Simulation summary

crystal; symmetry; system; theory; remark; result
α-cristobalite SiO2(101) with 4.9 Q³ silanols/nm²; -; Al atom (bonded to C, and to O of the surface) of intact adsorbed AlMe, adsorbed at an areal density of 0.61/nm²; PBEsol ΔSCF on r²SCAN+rVV10 geometries; "its lab check passed, but had no case like this; its calibration, in a metal, may not carry over"; Al 2p3/2 XPS binding energy referred to the vacuum level of the surface before adsorption and calibrated to a single measured peak 78.62 eV
polar Pca2₁ orthorhombic HfO2; -; (001) growth plane, -3% biaxial strain; DFT-LDA; not checked against measurements; "unit-cell parameter a 5.027 angstrom; unit-cell parameter b 4.828 angstrom; lattice parameter c 5.109 angstrom"
Ir; Fm-3m, cubic; substrate-free layer, 1.09 nm thick, parallel to the (110) plane, 8 atomic layers thick, top surface covered by an ordered oxygen overlayer at 9.5 atoms nm⁻²; PBEsol on rescaled r²SCAN geometries; -; N(EF) per atom of the conductor 1.20 states/(eV atom)
amorphous In-Ga-Zn oxide (In:Ga:Zn = 2:1:1); -; "O atom (bonded to 2 In, 1 Ga and 1 Zn; 2.88 Å from the defect) at interstitial H (charge +1; as a hydroxyl; nearest metals In at 2.5 Å, Ga at 2.7 Å, In at 2.7 Å, In at 2.8 Å and In at 3.1 Å)"; LAK on r²SCAN geometries; "such values missed their lab check; a learned potential made the glass"; C_Q(¹⁷O) -0.82 MHz
the reaction Ru(cyclo[C(CHCH3)CHCHCHCHCH])(CH2CHCHCH2)* → Ru(CH2CHCHCH2)* + cyclo[C(CHCH3)CHCHCHCHCH]* on Ru(10-11); -; -; harmonic transition-state theory on rev-vdW-DF2; "this method missed its lab check on barriers; a bond is so stretched that an adsorbate may be little more than its pieces; no saddle, and the path may rise further"; "log10 of the forward rate coefficient in s⁻¹ at 200 °C 11.5; log10 of the forward rate coefficient in s⁻¹ at 300 °C 11.8; log10 of the forward rate coefficient in s⁻¹ at 400 °C 11.9"
vacuum-separated Hf0.5Zr0.5O2 (111) slab containing 5 cation layers and constructed from the monoclinic structure (space group P21/c); -; ordered in alternate Hf and Zr planes, both in-plane lattice constants strained by +1.5%, zero adsorbate coverage; one-shot HSE06 on r²SCAN+rVV10 orbitals and geometries; "not checked against measurements; the k-mesh can miss a band edge"; "E_vac − E_VBM averaged over both surfaces 7.78 eV; depth of the conduction band minimum below the vacuum level, averaged over both faces 2.35 eV; computed E_gap (counting any surface states) 5.43 eV"
F-terminated Si(100)-(2×1) (one F per dimer atom); -; "etch step F2(g) → F (on a further Si and a further Si) + F (on a further Si), with the surface's Si-Si parted (the first reaction of F2 near the C-Si back bond of (*Si)CF3; once the site has reacted with 2 F2; C in place of the reacting Si atom), 1.18 nm² surface cell"; HSE06-D3(BJ)//r²SCAN+rVV10; "its k-points omit Γ, so the gap may be too wide; the saddle may be that of another motion"; computed thin-slab bandgap (transition state, surface states included) 2.02 eV
NH2/NH-terminated amorphous Si3N4 (4.3 NH2/nm², 4.3 NH/nm²); -; 1-octanethiol adsorbed, 2.33 nm² supercell; transition-state theory on ωB97M-V//r²SCAN+rVV10; "not checked against measurements; one patch of a glass that a learned potential made; the slab has a lower form"; "Arrhenius activation energy of molecular desorption at 250 °C 0.98 eV; log10(k_des/s⁻¹) for molecular desorption at 150 °C 7.6; log10(k_des/s⁻¹) for molecular desorption at 250 °C 9.8; log10(k_des/s⁻¹) for molecular desorption at 350 °C 11.3; log10(k_des/s⁻¹) for molecular desorption at 450 °C 12.4"